Calculated properties

formula  symmetry  case  functional  remark  result
a 5-atom Bi cluster on Mo(110), with half a layer of O in threefold hollows (2×1)  -  lowest heaped or upright form  r²SCAN+rVV10  -  shortest Bi-Bi distance within the cluster 3.02 Å; shortest distance to a surface O atom 2.88 Å; net Bader charge on the cluster 0.40 e; net Hirshfeld spin moment on the cluster 0.0 μB; adhesion energy against the free cluster frozen in this shape (positive if bound) 6.70 eV
MeOH adsorbed on chlorinated α-Al2O3(0001), with 5.1 terminal Cl and 5.1 bridging OH per nm²  -  undissociated, 0.73 molecules/nm²  r²SCAN+rVV10  -  net Bader charge on the adsorbate 0.01 e; vacuum level shift on adsorption -0.71 eV
a single Ag adatom at a B step (with a triangular microfacet) of Ti(0001)  -  -  transition-state theory on RPBE with PBEsol's prefactor  the same calculation in r2SCAN+rVV10 missed its lab check on barriers; only a scale, as the barrier is under 3 kT  rate per path of hopping along the step's foot (400 °C) 7.8e+10 s⁻¹
α-AlF3(01-12) at the pentacoordinated surface site  -  ligand transfer F* + SiHCl(CH3)2 → Cl* + SiHF(CH3)2, which hands Cl to a top Al atom (originally bonded to 5 F), simulation cell with a 1.92 nm² cross-section parallel to the surface  rev-vdW-DF2//r²SCAN+rVV10  not checked against measurements; the ligand ends on another atom  reaction energy (from the most strongly bound state found to the separated products) 1.47 eV
ferroelectric orthorhombic HfO2  -  (H_i + H_i) complex, charge -2, C1 symmetry, atom: the defect's H with the shorter distance to its nearest Hf, with 3 Hf, 4 O and 1 H as neighbours  DFT (r2SCAN)  -  on-site force constant (stiffest axis, with all other atoms held) 10.5 eV/Å²; on-site force constant (middle axis, with all other atoms held) 6.16 eV/Å²; on-site force constant (softest axis, with all other atoms held) 3.13 eV/Å²; harmonic zero-point energy with H less that with D 70 meV
hexagonal BN  -  (Mg_B + O_N) complex, at the measured lattice, charge +1, spin 1/2, about Cs symmetry, nucleus: N with 2 B at 1.42 to 1.43 Å and 1 Mg at 1.95 Å, with the most spin, mean of 2 alike  hybrid DFT (HSE06)  -  principal ¹⁴N hyperfine value (smallest in size) 21.3 MHz; principal ¹⁴N hyperfine value (middle in size) 22.8 MHz; principal ¹⁴N hyperfine value (largest in size) 85.8 MHz; core-polarization part of the isotropic ¹⁴N hyperfine coupling -20.9 MHz
pristine Si0.5Ge0.5(100) in the p(2×2) asymmetric-dimer configuration  -  one impact of a neutral 50 eV Ar atom, incident at 30° from the normal, on a line that passes 1.60 Å from Ge 1.5 Å below the top and 0.75 Å from Ge 2.9 Å below the top, slab at 0 K  r²SCAN molecular dynamics  not checked against measurements; one trajectory, not a mean  kinetic energy of the reflected Ar 15.59 eV; share of its energy that the reflected Ar keeps 31.2 %; exit angle of the reflected Ar (from the normal) 42 degrees; scattering angle of the reflected Ar (from its incident direction) 111 degrees
gas-phase dissociative electron attachment e⁻ + Ga(NH2)(NHtBu)2 → Ga(NHtBu)2 + NH2⁻  -  -  PBE0-D3(BJ)//ωB97X-D3(BJ)  not checked against measurements  thermochemical threshold energy at 0 K 3.08 eV
β-Si3N4  P63/m  Ge on Si's site next to P on Si's site, charge 0, spin 1/2, about C1 symmetry  DD-PBE0 on HSE06 geometries  this charge is never the stable one  net spin on all the Ge atoms 0.37 electrons; net spin on all the N atoms 0.46 electrons; net spin on all the P atoms 0.05 electrons; net spin on all the Si atoms 0.12 electrons
a-InGaO (In:Ga = 1:5)  -  O atom (neighbours Ga at 1.90 Å (which has 4 O), Ga at 1.90 Å (3 O), Ga at 1.97 Å (5 O); 2.42 Å from the defect) at an O vacancy holding one H (charge -1; as H on metal; the missing O was bonded to 3 Ga; nearest metals Ga at 1.7 Å, Ga at 1.8 Å, Ga at 2.2 Å, In at 3.2 Å and Ga at 3.4 Å)  LAK on r²SCAN geometries  such values missed their lab check; a learned potential made the glass; metals trap two of the electrons, and in HSE06 such forms are almost never as stable as charge +1  quadrupole coupling C_Q of ¹⁷O 5.98 MHz; field-gradient asymmetry η 0.66
bilayer of a-HfO2 on top of a-In3GaZn2O8  -  In atom (bonded to 1 H at 1.83 Å and 4 O at 2.02 to 2.19 Å; bonded to the added H; 1.3 Å into the amorphous In3GaZn2O8 from the interface) at an O vacancy with added 2 H (charge +2; 1.3 Å into the amorphous In3GaZn2O8 from the interface) in a stack  r²SCAN ΔSCF on HSE06 geometries  atoms' shifts narrowly missed their lab check; one small model of the interface  core-level In 3d binding-energy shift (relative to the same atom without the defect) 0.45 eV
AlH(CH3)2* → Al(CH3)2* + H* on Al/Ni-terminated NiAl(110) with 2.4 Cp/nm² preadsorbed  -  1.64 nm² of surface per periodic cell  optB88-vdW//rev-vdW-DF2  this method puts whole depositions too far uphill; the layer rearranges into a higher form than its reference, and a lower one may exist; the search may have missed a lower arrangement of the layer  reaction energy (each species adsorbed separately) 0.00 eV
surface reaction CCHCH2CHC(ads) + O(ads) → CCHCHCHC(ads) + OH(ads) on Pt(111)  -  -  optB88-vdW//rev-vdW-DF2  the same calculation in rev-vdW-DF2 missed its lab check  activation barrier from the separately adsorbed reactants 1.44 eV
cubic In2O3  -  P_O, 1E20 defects/cm3 of charge +3, P shifted off its lattice site (interstitial-like, adjacent vacancy), phonon scattering by carriers not included  PBEsol (partly with r²SCAN force constants) + T-matrix and Boltzmann transport  the same calculation in r2SCAN missed its lab check on dopants that give free carriers; the defect's scattering is probably a little low  mean phonon-defect scattering rate from the force-constant change alone (0.5 THz) 0.68 ns⁻¹; mean phonon-defect scattering rate from the force-constant change alone (1 THz) 18 ns⁻¹; mean phonon-defect scattering rate from the force-constant change alone (1.5 THz) 190 ns⁻¹; mean phonon-defect scattering rate from the force-constant change alone (2 THz) 240 ns⁻¹; mean phonon-defect scattering rate from the force-constant change alone (3 THz) 170 ns⁻¹; mean phonon-defect scattering rate from the force-constant change alone (4 THz) 160 ns⁻¹
the aqueous cleavage of the Sn-O bond of Sn(CH3)2(OH)-OSn(OH)2CH3 (a cluster model of a tin-oxo resist) by HCl  -  3 further explicit waters, etchant at 1 mol/L, its parts already together, a path on which the metal first binds the new group  LC-ωPBE-D3(BJ)/SMD//B3LYP-D4  this method missed its lab check; the vibrations don't confirm a saddle; a lower path may exist; the metal has fewer neighbors than in many solids, so may react far more easily than its film; the metal may hold too few waters; ωB97M-V's barriers on metals are below measured ones; forms with a further bridge, which can be much lower, were left out  Gibbs energy barrier at 25 °C (largest rise from the reactants or any minimum reached first) 24.1 kJ/mol; log10 of the Eyring rate per bond in s⁻¹ (25 °C, 1 mol/L of preassociated etchant) 8.6
hydrogenated silicon-rich silicon nitride (SRN, a-SiN:H, H atomic fraction 13%) represented by Si52N56H16  -  reaction Si-Si + H2 → Si-H + H-Si of one molecule with one Si-Si bond, arithmetic mean across 3 typical bonds  rev-vdW-DF2 on r²SCAN+rVV10 geometries  barely checked against measurements; the glass is a bond-switching model; probably about 0.2 eV too low, to judge by coupled cluster on molecules; at some sites a higher saddle may lie on the way  transition-state energy (relative to the free gas and the empty glass) 2.38 eV; activation barrier (from the molecule's lowest state beside the bond) 1.89 eV